Crystal  Case  Theory  Remark  Result
chlorinated monoclinic HfO2(-111), with 2.3 terminal Cl and 6.9 bridging Cl per nm²  reaction Mo(PhEt)2 → Mo(PhEt)* + PhEt (Mo(PhEt)2 = bis(ethylbenzene)molybdenum), 1.31 nm² cell  optB88-vdW//r2SCAN+rVV10  r2SCAN+rVV10 missed its lab check on barriers; a lower path may exist; a spin crossing wasn't calculated; includes the strain of a crowded layer; the saddle may be that of another motion  saddle-point energy relative to the isolated reactants 0.34 eV
pristine Ru(0001)  reaction Ta(NtBu)(NMe2)3 → C10H26N4Ta* + H* (by C-H scission; Ta(NtBu)(NMe2)3 = (tert-butylimido)tris(dimethylamido)tantalum) at a full inhibitor layer of butanethiol (bound by BuSH → C4H9S* + ½ H2; 5.7 per nm²), less one molecule per cell,, 1.57 nm² periodic slab model  optB88-vdW//r2SCAN+rVV10  not checked against measurements; an unconfirmed saddle  saddle-point energy relative to the isolated reactants 1.47 eV; E_a from the adsorbed state 2.50 eV; inhibitor-induced shift in transition-state energy (inhibited minus uninhibited surface, each at its best site) 4.14 eV
pristine W(110)  reaction [C5H14NSi]* + Si(OH)(OtBu)3 → OH* + [C5H14NSi]Si(OtBu)3* (Si(OH)(OtBu)3 = tris(tert-butoxy)(hydroxy)silane) at a full inhibitor layer of (dimethylamino)trimethylsilane (bound by SiMe3(NMe2) → SiC5H14N* + ½ H2; 2.0 per nm²), less one molecule per cell,, 1.48 nm² periodic slab model  optB88-vdW//r2SCAN+rVV10  not checked against measurements; from a constrained structure, not a true saddle  saddle-point energy relative to the isolated reactants 2.16 eV; E_a from the adsorbed state 3.83 eV
pristine Cu(111)  reaction RuO4 → RuO3* + O* at a full inhibitor layer of 1-octanethiol (bound by OctSH → C8H17S* + ½ H2; 6.1 per nm²), 1.48 nm² periodic slab model  optB88-vdW//r2SCAN+rVV10  not checked against measurements; from a constrained structure, not a true saddle; the top may be a constrained point on the way into the layer  saddle-point energy relative to the isolated reactants 1.50 eV; inhibitor-induced shift in transition-state energy (inhibited minus uninhibited surface, each at its best site) 3.40 eV
amorphous SiO2 surface with an OH density of 4.1 nm⁻²  reaction O-H* + GaMe3 → O-GaMe2* + CH4 (GaMe3 = trimethylgallium) at a full inhibitor layer of (dimethylamino)trimethylsilane (bound by SiMe3(NMe2) + H* → SiC3H9* + C2H7N; 2.8 per nm²), 1.45 nm² periodic slab model  ωB97M-V//r2SCAN+rVV10  not checked against measurements; one patch of a glass that a learned potential made; the slab has a lower form  saddle-point energy relative to the isolated reactants 1.01 eV; E_a from the adsorbed state 1.63 eV; inhibitor-induced shift in transition-state energy (inhibited minus uninhibited surface, each at its best site) 1.23 eV; adsorbed-product state energy with respect to the isolated reactants -0.79 eV; reaction energy from the separated reactants to the separated products -1.09 eV
clean TiN(100)  reaction [C5H4N]* + Mo(CO)6 → [C5H4N]Mo(CO)5* + CO at a full inhibitor layer of pyridine (bound by pyridine → C5H4N* + ½ H2; 4.5 per nm²), less one molecule per cell,, 1.78 nm² periodic slab model  rev-vdW-DF2//r2SCAN+rVV10  not checked against measurements; from a constrained structure, not a true saddle  saddle-point energy relative to the isolated reactants 3.86 eV